Simulation summary

Compound; System; Method; Remark; Binding energy Eb of the zirconium 3d5/2 level with respect to the vacuum level of the surface without adsorbates (calibrated to one measured line) [eV]
hydroxylated hexagonal La₂O₃(0001) (10.0 OH/nm²); "Zr atom (in C6H18N3Zr; bonded to 3 N, and to 3 O of the surface) of the adsorbed product of the step O-H* + Zr(NMe2)4 → O-Zr(NMe2)3* + HNMe2, surface coverage 0.83 nm⁻²"; HSE06 ΔSCF on r2SCAN+rVV10 geometries; "its lab check passed, but had no case like this; one of several forms of this termination; the surface is metastable, as it has a lower form; its calibration, in a metal, may not carry over; the product may have lower forms; a little less sure, as it converged slowly; less sure for a transition metal in a compound"; 183.94